rhombohedral AgCu8 in R-3 | SevenNet-l3i5 (machine-learned potential) | energy of formation: 0.05 eV per atom
monoclinic Ca2InLaS4 in P2/m | DFT (PBEsol) | energy of formation: -1.74 eV per atom
Sn2GeTe4 in C2/m | PET-OMAD-S (machine-learned potential) | energy of formation: -0.15 eV per atom
triclinic HgIn6Te4 in P-1 | MACE-MPA-0 (machine-learned potential) | energy of formation: -0.21 eV per atom
hexagonal Ag7Pt2 in P-62m | DFT (PBEsol) | energy of formation: 0.05 eV per atom
monoclinic Ba2Bi4HgSr2Zn in Cm | DFT (LDA) (remark: doubtful: it includes the strain energy of another functional's geometry) | energy of formation: -0.79 eV per atom
mu-phase Ni7Ta6 | DFT (PBEsol) | energy of formation: -0.29 eV per atom
triclinic Cd2SSe3Sn in P1 | DFT (r2SCAN) | energy of formation: -0.61 eV per atom
tetragonal AgCdY10 in I4/mmm | vdW-DF3-opt1 | energy of formation: -0.10 eV per atom
monoclinic Li3NaNpO5 in Cm | MACE-MPA-0 (machine-learned potential) | energy of formation: -2.48 eV per atom
BeHg3Te2S2 in Cmm2 | SevenNet-0 (machine-learned potential) | energy of formation: -0.24 eV per atom
Sr3LaMgIn3 in R3m | DFT (r2SCAN) | energy of formation: -0.45 eV per atom
SrLaAuGe in F-43m | PET-OMat-S (machine-learned potential) | energy of formation: -0.73 eV per atom
Fe6Al2GaB6 in C2/m | DFT (PBEsol) | energy of formation: -0.41 eV per atom
Ba4ZrTa3O12 in R-3m | DFT (PBEsol) | energy of formation: -3.00 eV per atom
Ca4Ag4Te4ICl3 in Cm | SevenNet-l3i5+D3(BJ) (machine-learned potential) | energy of formation: -1.29 eV per atom
orthorhombic Ni2Si2Y3 in Immm | hybrid DFT (HSE06) (remark: doubtful: it includes the strain energy of another functional's geometry) | energy of formation: -0.75 eV per atom
LaRhSb2 in P4/nmm | MACE-MPA-0 (machine-learned potential) | energy of formation: -0.88 eV per atom
monoclinic Mo2S3Te in C2/m, 2D sheet, 1L | SevenNet-l3i5+D3(BJ) (machine-learned potential) | energy of formation: -0.70 eV per atom
orthorhombic AtCl3 in Cmc2_1 | optB88-vdW | energy of formation: -0.57 eV per atom
monoclinic Pd3Se2Te2 in Cm | r2SCAN+SOC (remark: doubtful: it includes the strain energy of another functional's geometry) | energy of formation: -0.32 eV per atom
orthorhombic Cu6NiRu2 in Immm | DFT (r2SCAN) | energy of formation: 0.24 eV per atom
tetragonal FePPd in P4/nmm | DFT (r2SCAN) | energy of formation: -0.37 eV per atom
tetragonal Fe2MnPt in I4/mmm | hybrid DFT (HSE06) (remark: not the ground state; doubtful: it includes the strain energy of another functional's geometry) | energy of formation: -0.18 eV per atom
orthorhombic Hf5Si3Zr in Amm2 | TM | energy of formation: -0.80 eV per atom
monoclinic NbTe4W in Cm | rev-vdW-DF2 | energy of formation: -0.24 eV per atom
monoclinic PtS8Sn3 in P2/m | rev-vdW-DF2 | energy of formation: -0.52 eV per atom
TaTe2 in R3m | rVV10 | energy of formation: -0.24 eV per atom
trigonal NiPtSr6 in P312 | DFT (r2SCAN) | energy of formation: -0.27 eV per atom
tetragonal AlTi8 in I4/mmm | hybrid DFT (HSE06) (remark: doubtful: it includes the strain energy of another functional's geometry) | energy of formation: -0.07 eV per atom
anti-CdI2-type CTa2 | DFT (PBEsol) | energy of formation: -0.66 eV per atom [experimental value: formation enthalpy -51 kcal/mol (298 K)]
cubic AlMnRuTi in F-43m | WC (remark: doubtful: it includes the strain energy of another functional's geometry) | energy of formation: -0.53 eV per atom